Calculated properties

Crystal & Space group & Method & Magnetic moment [μB per atom] \\
\hline
MnNi2Zn & Fm-3m & r²SCAN & 1.25 \\
Ba2CrPuO6 & Fm-3m & r2SCAN+U & 0.00 \\
MnTeO$_{4}$ & P2/c, no. 13 & r2SCAN+U & 0.00 \\
Cu3TcBr2F6 & C2/m & r²SCAN & 0.17 \\
Cs$_{2}$Zn$_{3}$AcF$_{12}$ & R$\bar{3}$m, no. 166 & r²SCAN & 0.06 \\
Rb$_{2}$CrAs$_{2}$ & Ibam, no. 72 & r2SCAN+rVV10 & 0.40 \\
V$_{8}$Ir & I4/mmm, no. 139 & r²SCAN & 0.09 \\
HfMnFe4 & F-43m & r²SCAN & 1.92 \\
C$_{4}$H$_{12}$Cl$_{2}$CuN$_{20}$ & P4nc, no. 104 & r2SCAN+rVV10 & 0.03 \\
RbBa$_{2}$PuO$_{6}$ & P2$_{1}$/c, no. 14 & r2SCAN+U & 0.10 \\
CsCrVI$_{6}$ & P312, no. 149 & r2SCAN+U+rVV10 & 0.67 \\
CaMn$_{2}$Si$_{4}$O$_{12}$ & P1, no. 1 & r2SCAN+U & 0.00 \\
FeIrO4 & I41md & r2SCAN+U & 0.00 \\
monoclinic LiAg2CeCl8 & P2/m, no. 10 & r2SCAN+rVV10 & 0.08 \\
UCoSi$_{2}$ & Cmcm, no. 63 & r²SCAN & 0.00 \\
Lu$_{6}$IrO$_{12}$ & R$\bar{3}$, no. 148 & r²SCAN & 0.00 \\